Calculated properties

Within r²SCAN+rVV10, C10H11Cl2N3Pd (P-1, triclinic) is found to have a 4d orbital population per Pd atom (occupied states) of 8.8, a centre of gravity of the occupied Pd 4d states with respect to the top of the valence band of -1.66 eV, a 2p orbital population per C atom (occupied states) of 2.8, a centre of gravity of the occupied C 2p states with respect to the top of the valence band of -5.36 eV, a 2p orbital population per N atom (occupied states) of 3.2 and a centre of gravity of the occupied N 2p states with respect to the top of the valence band of -5.84 eV.
Within HSE06, Rb2TlAlF6 (Fm-3m, cubic) is found to have a computed direct gap Eg^dir of 6.64 eV, a computed electronic band gap Eg with SOC included of 6.14 eV and a computed direct gap Eg,dir with spin-orbit coupling included of 6.30 eV.
Within r²SCAN+rVV10, BaP2 (Pc) is found to have an elastic modulus c11 of 76.2 GPa, an elastic modulus c12 of 18.7 GPa, an elastic modulus c13 of 28.2 GPa, an elastic modulus c22 of 58.3 GPa, an elastic modulus c23 of 25.2 GPa and an elastic modulus c33 of 71.1 GPa.
Within r²SCAN, Ti2Ta2Nb5 (P-1, triclinic) is found to have an Im ε_inter at ħω = 0.5 eV of 180, an Im ε_inter at ħω = 0.75 eV of 77, an Im ε_inter at ħω = 1 eV of 37, an Im ε_inter at ħω = 1.25 eV of 23, an Im ε_inter at ħω = 1.5 eV of 17 and an Im ε_inter at ħω = 2 eV of 13.
C21H17AsO (P21) was studied in r²SCAN+rVV10, where its CBM effective mass equals 6.00 m_0.
Within HSE06, K3TlMn2Cl9 (P-3m1, trigonal) is found to have a computed band gap of 0.32 eV.
Within r²SCAN, PrCuO2 (R-3m) (remark: 4f levels left out) is found to have a rate of change of the band gap with pressure of 4.1 meV/GPa, a computed V(dE_g/dV) of -0.46 eV, a computed dE_g^dir/d ln V of -0.32 eV and a bulk modulus of 112 GPa.
Y4Ag3 (I4/mmm) was studied in r²SCAN, where its average interband ε₂ between 800 and 2500 nm equals 24.
Within r²SCAN, Mo2Pt (I41/amd) is found to have a computed electronic band gap Eg with SOC included of 0.00 eV.
Within r²SCAN+rVV10, Cd3TeS2 (Fdd2, orthorhombic) is found to have an elastic modulus c44 of 23.0 GPa, an elastic modulus c55 of 23.1 GPa and an elastic modulus c66 of 8.4 GPa.
BaAgB3S6 (Cc, monoclinic) was studied in r²SCAN, where its rate of change of the band gap with pressure equals -61.0 meV/GPa, its computed V(dE_g/dV) equals 1.27 eV, its computed dE_g^dir/d ln V equals 1.65 eV and its bulk modulus equals 20.9 GPa.
Ca2Sc2Sn2O (I4/mmm) was studied in r²SCAN, where its avg. Bader charge (Ca) equals 1.39 e, its avg. Bader charge (Sc) equals 1.56 e, its avg. Bader charge (Sn) equals -2.18 e and its avg. Bader charge (O) equals -1.52 e.
Within r²SCAN, Li4(O2)9 (P21/c) is found to have an elastic modulus c46 of -1.8 GPa.
Within r²SCAN, Sn3W(PO4)6 (R3) is found to have a B/G of 1.43, a compressional wave velocity of 5.34 km s⁻¹, a shear-wave speed cs of 3.21 km s⁻¹, a mean sound velocity vm of 3.56 km s⁻¹, a characteristic Debye temperature Θ of 441 K and a κL,min of 1.1 W/(m·K).
Sr2Pd3AgSn4 (P-4m2) was studied in r²SCAN, where its electric field gradient (EFG) Vzz at strontium nuclei equals 1.61 ×10²¹ V/m², its asymmetry parameter η of the Sr EFG tensor equals 0.37, its modulus of the strontium nuclear quadrupole coupling e²Qq/h equals 11.9 MHz, its highest pure quadrupole resonance frequency of strontium equals 1.96 MHz, its electric field gradient (EFG) Vzz at silver nuclei equals 2.05 ×10²¹ V/m² and its asymmetry parameter η of the Ag EFG tensor equals 0.00.
Within r²SCAN, Hf3Ir5B2 (P4/mbm) is found to have an Im ε_inter at ħω = 3 eV of 22 and an Im ε_inter at ħω = 5 eV of 12.